Calculated properties

calcium silver tin selenide (CaAgSn2Se4) (space group #10) was studied in r²SCAN+rVV10, where its L* equals 64, its a* value equals 2, its CIE b* equals -5 and its CIELAB chroma C* equals 5.

Within hybrid DFT (HSE06), LiMo3O4(PO4)3 (space group #2) is found to have a computed Eg of 2.07 eV.

K2NpO2Br4 (space group #12) was studied in r²SCAN+rVV10, where its nearest-neighbour Np–O distance equals 1.75 Å, its nearest-neighbour Np–Br distance equals 2.81 Å and its nearest-neighbour K–Br distance equals 3.36 Å.

Within DFT (r2SCAN), NaS2 (space group I-42d) is found to have an electron DOS effective mass of 5.0 m0, a conduction band effective density of states Nc at 300 K of 2.8e+20 per cm³, a ΔE to next CB of 0.06 eV, an effective mass of holes of 5.4 m0, a valence-band density-of-states effective mass of 8.6 m0 and a valence band effective density of states Nv at 300 K of 6.3e+20 per cm³.

Within DFT (r2SCAN), Ca3Pd9GeB2 (space group #164) is found to have an absolute value of eQV_zz/h at the boron nucleus of 0.163 MHz and a highest B NQR frequency of 0.082 MHz.

Within DFT (r2SCAN), La3Rh2CuIn3 (space group P-62m) is found to have an ε″ (interband, 0.5 eV) of 70, an ε″ (interband, 0.75 eV) of 38, an ε″ (interband, 1 eV) of 28, an ε″ (interband, 1.25 eV) of 25, an ε″ (interband, 1.5 eV) of 27 and an ε″ (interband, 2 eV) of 19.

Within DFT (r2SCAN), Ba2Pd12P7 (space group P-3) is found to have an electric field gradient Vzz at Ba of 1.85 ×10²¹ V/m², a η of the EFG at Ba of 0.00, an absolute value of eQV_zz/h at the barium nucleus of 10.5 MHz and a highest Ba NQR frequency of 5.27 MHz.

zirconium ruthenium silicide (Zr3Ru2Si4) (space group #12) was studied in DFT (r2SCAN), where its ε″ (interband, 3 eV) equals 15 and its ε″ (interband, 5 eV) equals 11.

Within r²SCAN+rVV10 shifted to the HSE06 gap, C2H5N4O3PZn (space group #14) is found to have a refractive index at 589 nm at 30° to the c axis of 1.60, a nb(589 nm) of 1.62 and a principal refractive index at 589 nm (16° from a) of 1.81.

Within r²SCAN+rVV10, TlGaBr4 (space group P21/c) is found to have an energy separation between the two highest valence bands of 0.00 eV.

Sc6C2ON2 (space group #12) was studied in DFT (r2SCAN), where its electric field gradient Vzz at C equals 0.48 ×10²¹ V/m², its η of the EFG at C equals 0.71, its electric field gradient Vzz at O equals -1.21 ×10²¹ V/m², its η of the EFG at O equals 0.83, its absolute value of eQV_zz/h at the oxygen nucleus equals 0.748 MHz and its highest O NQR frequency equals 0.203 MHz.

rubidium silver plutonium sulfide (Rb3AgPu2S6) (space group #12) was studied in r²SCAN+rVV10, where its nearest-neighbour Pu–S distance equals 2.70 Å, its nearest-neighbour Ag–S distance equals 2.81 Å and its nearest-neighbour Rb–S distance equals 3.23 Å.

yttrium gold oxide (Y2AuO4) (space group #139) was studied in DFT (r2SCAN), where its yttrium 4d density of states at the Fermi energy per eV per yttrium atom equals 0.003, its gold 5d density of states at the Fermi energy per eV per gold atom equals 0.18 and its oxygen 2p density of states at the Fermi energy per eV per oxygen atom equals 0.033.

Within DFT (r2SCAN), Nb4Ir5In intermetallic (space group #123) is found to have a ⟨V_Bader⟩(Nb) of 12.6 Å3, a ⟨V_Bader⟩(Ir) of 19.2 Å3 and a ⟨V_Bader⟩(In) of 14.2 Å3.

Fe4Rh4Pt5 intermetallic (space group #87) was studied in DFT (r2SCAN), where its m(Fe) equals 3.42 Bohr magnetons and its m(Rh) equals 0.78 Bohr magnetons.

hafnium vanadium palladium arsenide (Hf2VPd4As4) (space group #6) was studied in DFT (r2SCAN), where its m(V) equals 1.69 Bohr magnetons.

Ti6VIn intermetallic (space group #166) was studied in DFT (r2SCAN), where its spectral reflectance R(λ) at 450 nm equals 49 %, its spectral reflectance R(λ) at 550 nm equals 50 %, its spectral reflectance R(λ) at 633 nm equals 51 % and its spectral reflectance R(λ) at 650 nm equals 51 %.

Within DFT (r2SCAN), Ba6IrPt2Au intermetallic (space group #146) is found to have a ρλ figure of merit along the worst transport axis of 50.4 ×10⁻¹⁶ Ω m² and a transport spin polarisation of -19 %.

Within r²SCAN+rVV10, C8H14S4 (space group P-1) is found to have an average electron effective mass of 2.90 m0.

Within r²SCAN+rVV10, BiAsTe3 (space group #11) is found to have a b-axis electron effective mass of 0.17 m0, a me* (35° from c*) of 0.17 m0 and an electron mass 35° off the a-axis of 0.92 m0.

Within DFT (r2SCAN), Y2Ni2B2CN (space group #99) is found to have a free-carrier plasma energy without interband screening of 4.01 eV, a lowest principal unscreened plasma frequency of 3.85 eV, a lowest plasmon energy of 9.75 eV, a solar absorptance of an opaque sample of 50 %, a light transmittance τv of a 10 nm layer of 35 % and a width of the photon-energy range with hyperbolic dispersion of 0.00 eV.

Within DFT (r2SCAN), lithium nickel neptunium sulfide (LiNiNpS3) (space group #11) is found to have a ⟨V_Bader⟩(Li) of 4.1 Å3, a ⟨V_Bader⟩(Ni) of 12.6 Å3, a ⟨V_Bader⟩(Np) of 19.8 Å3 and a ⟨V_Bader⟩(S) of 30.2 Å3.

hafnium zirconium antimonide (HfZr3Sb2) (space group #115) was studied in DFT (r2SCAN), where its nearest-neighbour Hf–Zr distance equals 2.89 Å and its nearest-neighbour Zr–Sb distance equals 2.94 Å.

copper aluminum germanide (Cu8Al2Ge) (space group #12) was studied in DFT (r2SCAN), where its ε″ (interband, 3 eV) equals 11 and its ε″ (interband, 5 eV) equals 7.3.

C4H7N3O4S (space group #14) was studied in r²SCAN + SOC, where its valence-band spin-splitting energy equals 0.00 meV, its spin-splitting parameter α of the valence band equals 0.00 eV Å, its magnitude of the conduction-band spin splitting equals 0.00 meV and its conduction-band spin-splitting constant α equals 0.00 eV Å.

Ti5VZn2 intermetallic (space group #139) was studied in DFT (r2SCAN), where its absolute value of eQV_zz/h at the zinc nucleus equals 16.0 MHz and its highest Zn NQR frequency equals 4.80 MHz.

Lu2GeO5 (space group #15) was studied in DFT (r2SCAN), where its electron DOS effective mass equals 0.42 m0, its conduction band effective density of states Nc at 300 K equals 6.8e+18 per cm³, its ΔE to next CB equals 1.59 eV, its effective mass of holes equals 4.2 m0, its valence-band density-of-states effective mass equals 11 m0 and its valence band effective density of states Nv at 300 K equals 8.7e+20 per cm³.

Sc4Ir2PdGa (space group R-3m) was studied in DFT (r2SCAN) (remark: metallic, and in good metals electrons carry most of the heat), where its Pugh ratio (K/G) equals 2.96, its compressional wave velocity equals 4.76 km s⁻¹, its transverse wave speed cT equals 2.30 km s⁻¹, its average speed of sound equals 2.58 km s⁻¹, its TD equals 297 K and its κph,min equals 0.78 W/(m·K).

sodium barium titanium selenide (Na2BaTiSe4) (space group #121) was studied in r²SCAN + SOC, where its valence-band split-off energy equals 0.19 eV, its valence-band spin-splitting energy equals 2 meV, its spin-splitting parameter α of the valence band equals 0.13 eV Å and its magnitude of the conduction-band spin splitting equals 0.00 meV.

strontium palladium silicide (Sr2PdSi2) (space group #12) was studied in DFT (r2SCAN), where its absorption cross section per unit volume of a small sphere in water from 400 to 700 nm equals 23 μm²/μm³ and its absorption cross section per unit volume of a small sphere in water from 700 to 1350 nm equals 7.9 μm²/μm³.

Within r²SCAN+U+rVV10, rubidium plutonium vanadium chloride (RbPuVCl6) (space group #163) is found to have a net magnetic moment μ of 0.00 μB per atom.

Mg2Ni7 intermetallic (space group #12) was studied in DFT (r2SCAN), where its formation energy equals -0.06 eV per atom.